Calculations on 4H-SiC (P63mc) with Al on 2.08% of the C sites (1.0×10²¹ cm⁻³) (periodic array of neutral dopants, site beside 4 Si (hexagonal), at the undoped r2SCAN lattice, site symmetry 3m, no spin-orbit coupling) with HSE06 on r2SCAN geometries (remark: not checked against measurements; another form is close in energy, and other methods may prefer it; the valence band edge is ill-defined) yield a shift on doping of the lowest level into which the valence band edge splits (majority spin) of -0.211 eV, a spectral weight of the lowest level into which the valence band edge splits (majority spin) of 71 %, a shift on doping of the second-lowest level into which the valence band edge splits (majority spin) of 0.940 eV and a spectral weight of the second-lowest level into which the valence band edge splits (majority spin) of 22 %. Calculations on 3C-SiC:In (F-43m, [In] = 1.5×10²¹ cm⁻³, 3.12% of C sites) (non-SOC calculation, ordered array of neutral impurities, host at its undoped r2SCAN lattice constants) with TASK on r2SCAN geometries (remark: not checked against measurements) yield a shift on doping of the lowest level into which the valence band edge splits (majority spin) of -0.302 eV, a spectral weight of the lowest level into which the valence band edge splits (majority spin) of 79 %, a shift on doping of the second-lowest level into which the valence band edge splits (majority spin) of 1.676 eV and a spectral weight of the second-lowest level into which the valence band edge splits (majority spin) of 16 %. Calculations on SiGe (F-43m) with Tl on 3.12% of the Si sites (7.3×10²⁰ cm⁻³) (ordered alloy, periodic array of neutral dopants, at the undoped r2SCAN lattice, no spin-orbit coupling) with TASK on r2SCAN geometries (remark: not checked against measurements) yield a shift on doping of the lowest level into which the valence band edge splits of -0.793 eV, a spectral weight of the lowest level into which the valence band edge splits of 14 %, a shift on doping of the second-lowest level into which the valence band edge splits of 0.223 eV and a spectral weight of the second-lowest level into which the valence band edge splits of 84 %. With r2SCAN, we obtain for B-doped 3C-SiC (F-43m, 7.6×10²⁰ cm⁻³, 1.56% of C sites substituted) (non-SOC calculation, ordered array of neutral impurities, host at its undoped r2SCAN lattice constants) (remark: not checked against measurements; its carriers are neither clearly free nor bound; the valence band edge is ill-defined) a shift on doping of the lowest level into which the valence band edge splits (minority spin) of -0.185 eV, a spectral weight of the lowest level into which the valence band edge splits (minority spin) of 49 %, a shift on doping of the second-lowest level into which the valence band edge splits (minority spin) of 0.318 eV and a spectral weight of the second-lowest level into which the valence band edge splits (minority spin) of 50 %. Calculations on Se-doped ZnO (P63mc, 6.25% of O sites substituted, 2.6×10²¹ cm⁻³) (non-SOC calculation, ordered array of neutral impurities, host at its undoped r2SCAN lattice constants) with r2SCAN (remark: not checked against measurements; the valence band edge is ill-defined) yield a shift on doping of the lowest level into which the valence band edge splits of -0.095 eV, a spectral weight of the lowest level into which the valence band edge splits of 53 %, a shift on doping of the second-lowest level into which the valence band edge splits of 0.662 eV and a spectral weight of the second-lowest level into which the valence band edge splits of 30 %. Calculations on cubic In2O3 (Ia-3) doped with 1.9×10²¹ cm⁻³ Tl (6.25% of the In sites) (neutral dopant in a periodic supercell, site coordinated by 6 O, undoped r2SCAN lattice parameters, site symmetry 2, without SOC) with TASK on r2SCAN geometries (remark: not checked against measurements; another form is close in energy, and other methods may prefer it) yield a shift on doping of the lowest level into which the valence band edge splits of 0.000 eV, a spectral weight of the lowest level into which the valence band edge splits of 75 %, a shift on doping of the second-lowest level into which the valence band edge splits of 0.093 eV and a spectral weight of the second-lowest level into which the valence band edge splits of 21 %. With TASK on r2SCAN geometries, we obtain for 3C-SiC:Ga (F-43m, [Ga] = 1.5×10²¹ cm⁻³, 3.12% of Si sites) (non-SOC calculation, ordered array of neutral impurities, host at its undoped r2SCAN lattice constants) (remark: not checked against measurements) a shift on doping of the lowest level into which the valence band edge splits of -0.632 eV, a spectral weight of the lowest level into which the valence band edge splits of 9 %, a shift on doping of the second-lowest level into which the valence band edge splits of 0.139 eV and a spectral weight of the second-lowest level into which the valence band edge splits of 89 %. Calculations on cubic In2O3 (Ia-3) doped with 1.9×10²¹ cm⁻³ Cl (4.17% of the O sites) (non-SOC calculation, ordered array of neutral impurities, host at its undoped r2SCAN lattice constants) with r2SCAN (remark: not checked against measurements) yield a shift on doping of the lowest level into which the valence band edge splits of -0.101 eV, a spectral weight of the lowest level into which the valence band edge splits of 17 %, a shift on doping of the second-lowest level into which the valence band edge splits of -0.043 eV and a spectral weight of the second-lowest level into which the valence band edge splits of 75 %. Calculations on InGaZnO4 in the R3m structure with 25% Ti occupancy of the Zn positions (dopant density 3.1×10²¹ cm⁻³) (Ga/Zn layer-ordered crystal, periodic neutral dopants, pristine r2SCAN cell, no SOC) with HSE06 on r2SCAN geometries (remark: not checked against measurements; dopant states pin the Fermi level, so the carrier count is an estimate; the valence band edge is ill-defined) yield a shift on doping of the lowest level into which the valence band edge splits (majority spin) of -2.018 eV, a spectral weight of the lowest level into which the valence band edge splits (majority spin) of 10 %, a shift on doping of the second-lowest level into which the valence band edge splits (majority spin) of -0.941 eV, a spectral weight of the second-lowest level into which the valence band edge splits (majority spin) of 24 %, a shift on doping of the third-lowest level into which the valence band edge splits (majority spin) of -0.714 eV and a spectral weight of the third-lowest level into which the valence band edge splits (majority spin) of 10 %. Calculations on 3C-SiC (F-43m) with N on 6.25% of the Si sites (3.0×10²¹ cm⁻³) (periodic array of neutral dopants, at the undoped r2SCAN lattice, site symmetry 3m, no spin-orbit coupling) with LAK on r2SCAN geometries (remark: not checked against measurements; the valence band edge is ill-defined) yield a shift on doping of the lowest level into which the valence band edge splits (minority spin) of -0.948 eV, a spectral weight of the lowest level into which the valence band edge splits (minority spin) of 8 %, a shift on doping of the second-lowest level into which the valence band edge splits (minority spin) of -0.016 eV, a spectral weight of the second-lowest level into which the valence band edge splits (minority spin) of 62 %, a shift on doping of the third-lowest level into which the valence band edge splits (minority spin) of 0.811 eV and a spectral weight of the third-lowest level into which the valence band edge splits (minority spin) of 22 %. With LAK on r2SCAN geometries, we obtain for Si:In (Fd-3m, [In] = 9.2×10²⁰ cm⁻³, 1.85% of Si sites) (non-SOC calculation, ordered array of neutral impurities, host at its undoped r2SCAN lattice constants) (remark: not checked against measurements; its carriers are neither clearly free nor bound; the valence band edge is ill-defined) a shift on doping of the lowest level into which the valence band edge splits of -0.445 eV, a spectral weight of the lowest level into which the valence band edge splits of 30 %, a shift on doping of the second-lowest level into which the valence band edge splits of 0.335 eV and a spectral weight of the second-lowest level into which the valence band edge splits of 68 %. Calculations on 4H-SiC (P63mc) with B on 6.25% of the C sites (3.0×10²¹ cm⁻³) (periodic array of neutral dopants, site beside 4 Si (quasi-cubic), at the undoped r2SCAN lattice, site symmetry 3m, no spin-orbit coupling) with r2SCAN (remark: not checked against measurements; another form is close in energy, and other methods may prefer it; its carriers are neither clearly free nor bound; the valence band edge is ill-defined) yield a shift on doping of the lowest level into which the valence band edge splits (minority spin) of -0.225 eV, a spectral weight of the lowest level into which the valence band edge splits (minority spin) of 51 %, a shift on doping of the second-lowest level into which the valence band edge splits (minority spin) of 0.873 eV and a spectral weight of the second-lowest level into which the valence band edge splits (minority spin) of 43 %. Calculations on Si3Ge (P-4m2) containing 1.5×10²¹ N atoms/cm³ in place of 12.5% of the Ge atoms (ordered alloy, periodic array of neutral dopants, at the undoped r2SCAN lattice, site symmetry m, no spin-orbit coupling) with r2SCAN (remark: not checked against measurements; another form is close in energy, and other methods may prefer it) yield a shift on doping of the lowest level into which the valence band edge splits (minority spin) of -0.143 eV, a spectral weight of the lowest level into which the valence band edge splits (minority spin) of 45 %, a shift on doping of the second-lowest level into which the valence band edge splits (minority spin) of -0.062 eV and a spectral weight of the second-lowest level into which the valence band edge splits (minority spin) of 30 %. With r2SCAN, we obtain for Si:N (Fd-3m, [N] = 9.2×10²⁰ cm⁻³, 1.85% of Si sites) (periodic impurity array (q = 0), undoped r2SCAN latt. params., site sym. 3m, w/o SOC) (remark: not checked against measurements; another form is close in energy, and other methods may prefer it) a shift on doping of the lowest level into which the valence band edge splits (minority spin) of -0.041 eV, a spectral weight of the lowest level into which the valence band edge splits (minority spin) of 79 %, a shift on doping of the second-lowest level into which the valence band edge splits (minority spin) of 0.072 eV and a spectral weight of the second-lowest level into which the valence band edge splits (minority spin) of 10 %. With LAK on r2SCAN geometries, we obtain for SnO2 (P42/mnm) with S on 3.12% of the O sites (1.7×10²¹ cm⁻³) (periodic array of neutral dopants, at the undoped r2SCAN lattice, site symmetry m, no spin-orbit coupling) (remark: not checked against measurements; another form is close in energy, and other methods may prefer it; the valence band edge is ill-defined) a shift on doping of the lowest level into which the valence band edge splits of -0.179 eV, a spectral weight of the lowest level into which the valence band edge splits of 66 %, a shift on doping of the second-lowest level into which the valence band edge splits of 0.360 eV and a spectral weight of the second-lowest level into which the valence band edge splits of 25 %. Calculations on N-doped 3C-SiC (F-43m, 4.5×10²⁰ cm⁻³, 0.926% of Si sites substituted) (periodic impurity array (q = 0), undoped r2SCAN latt. params., site sym. 3m, w/o SOC) with r2SCAN (remark: not checked against measurements) yield a shift on doping of the lowest level into which the valence band edge splits (minority spin) of -0.129 eV, a spectral weight of the lowest level into which the valence band edge splits (minority spin) of 20 %, a shift on doping of the second-lowest level into which the valence band edge splits (minority spin) of -0.002 eV, a spectral weight of the second-lowest level into which the valence band edge splits (minority spin) of 66 %, a shift on doping of the third-lowest level into which the valence band edge splits (minority spin) of 0.455 eV and a spectral weight of the third-lowest level into which the valence band edge splits (minority spin) of 12 %. With r2SCAN, we obtain for Ga-doped 3C-SiC (F-43m, 7.6×10²⁰ cm⁻³, 1.56% of Si sites substituted) (non-SOC calculation, ordered array of neutral impurities, host at its undoped r2SCAN lattice constants) (remark: not checked against measurements) a shift on doping of the lowest level into which the valence band edge splits of -0.300 eV, a spectral weight of the lowest level into which the valence band edge splits of 17 %, a shift on doping of the second-lowest level into which the valence band edge splits of 0.106 eV and a spectral weight of the second-lowest level into which the valence band edge splits of 81 %. Calculations on 3C-SiC:Bi (F-43m, [Bi] = 1.8×10²¹ cm⁻³, 3.7% of C sites) (non-SOC calculation, ordered array of neutral impurities, host at its undoped r2SCAN lattice constants) with LAK on r2SCAN geometries (remark: not checked against measurements; the valence band edge is ill-defined) yield a shift on doping of the lowest level into which the valence band edge splits of -0.313 eV, a spectral weight of the lowest level into which the valence band edge splits of 67 %, a shift on doping of the second-lowest level into which the valence band edge splits of 1.072 eV and a spectral weight of the second-lowest level into which the valence band edge splits of 27 %. Calculations on 3C-SiC:Ga (F-43m, [Ga] = 3.0×10²¹ cm⁻³, 6.25% of C sites) (non-SOC calculation, ordered array of neutral impurities, host at its undoped r2SCAN lattice constants) with r2SCAN (remark: not checked against measurements; its carriers are neither clearly free nor bound; the valence band edge is ill-defined) yield a shift on doping of the lowest level into which the valence band edge splits of -0.544 eV, a spectral weight of the lowest level into which the valence band edge splits of 59 %, a shift on doping of the second-lowest level into which the valence band edge splits of 1.371 eV and a spectral weight of the second-lowest level into which the valence band edge splits of 35 %. Calculations on 3C-SiC (F-43m) with Al on 1.56% of the Si sites (7.6×10²⁰ cm⁻³) (periodic array of neutral dopants, at the undoped r2SCAN lattice, no spin-orbit coupling) with r2SCAN (remark: not checked against measurements) yield a shift on doping of the lowest level into which the valence band edge splits of -0.342 eV, a spectral weight of the lowest level into which the valence band edge splits of 9 %, a shift on doping of the second-lowest level into which the valence band edge splits of 0.070 eV and a spectral weight of the second-lowest level into which the valence band edge splits of 90 %. With TASK on r2SCAN geometries, we obtain for Sn-doped 3C-SiC (F-43m, 4.5×10²⁰ cm⁻³, 0.926% of C sites substituted) (non-SOC calculation, ordered array of neutral impurities, host at its undoped r2SCAN lattice constants) (remark: not checked against measurements) a shift on doping of the lowest level into which the valence band edge splits of -0.084 eV, a spectral weight of the lowest level into which the valence band edge splits of 85 %, a shift on doping of the second-lowest level into which the valence band edge splits of 0.816 eV and a spectral weight of the second-lowest level into which the valence band edge splits of 12 %. With r2SCAN, we obtain for cubic In2O3 (Ia-3) doped with 1.9×10²¹ cm⁻³ Lu (6.25% of the In sites) (neutral dopant in a periodic supercell, site coordinated by 6 O, undoped r2SCAN lattice parameters, site symmetry 2, without SOC) (remark: not checked against measurements; another form is close in energy, and other methods may prefer it) a shift on doping of the lowest level into which the valence band edge splits of -0.091 eV, a spectral weight of the lowest level into which the valence band edge splits of 11 %, a shift on doping of the second-lowest level into which the valence band edge splits of -0.010 eV and a spectral weight of the second-lowest level into which the valence band edge splits of 82 %. With HSE06 on r2SCAN geometries, we obtain for InGaZnO4 in the R3m structure with 6.25% S occupancy of the O positions (dopant density 3.1×10²¹ cm⁻³) (crystal with Ga and Zn in separate layers, periodic array of neutral dopants, site beside 1 Ga and 3 Zn, at the undoped r2SCAN lattice, site symmetry 3m, no spin-orbit coupling) (remark: not checked against measurements; another form is close in energy, and other methods may prefer it) a shift on doping of the lowest level into which the valence band edge splits of -1.176 eV, a spectral weight of the lowest level into which the valence band edge splits of 9 %, a shift on doping of the second-lowest level into which the valence band edge splits of -0.341 eV, a spectral weight of the second-lowest level into which the valence band edge splits of 15 %, a shift on doping of the third-lowest level into which the valence band edge splits of 0.611 eV and a spectral weight of the third-lowest level into which the valence band edge splits of 56 %. Calculations on SiC (polytype 4H, P63mc) with 7.6×10²⁰ cm⁻³ of Ge impurities at 1.56% occupancy of the C sublattice (neutral dopant in a periodic supercell, quasi-cubic site with 4 Si neighbors, undoped r2SCAN lattice parameters, 3m site symmetry, without SOC) with TASK on r2SCAN geometries (remark: not checked against measurements; another form is close in energy, and other methods may prefer it; the valence band edge is ill-defined) yield a shift on doping of the lowest level into which the valence band edge splits of -0.178 eV, a spectral weight of the lowest level into which the valence band edge splits of 62 %, a shift on doping of the second-lowest level into which the valence band edge splits of 0.455 eV and a spectral weight of the second-lowest level into which the valence band edge splits of 35 %.